First-principles data

According to r2SCAN, tin at the Σ5 [001](210) symmetrical tilt grain boundary in fcc rhodium (with 1.24 solute atoms per square nanometre) (remark: this method missed its lab check) has a segregation energy at the most stable site, relative to the most stable site in bulk Rh (negative = bound) of -0.60 eV.
At the r²SCAN+rVV10 level, an N atom (bonded to 2 C and Zr; one of 4 alike) of gaseous tetrakis(dimethylamido)zirconium (Zr(NMe2)4) (isolated molecule) shows a shortest N–C bond length of 1.44 Å, a longest N–C bond length of 1.45 Å and a bond length d(N-Zr) of 2.06 Å.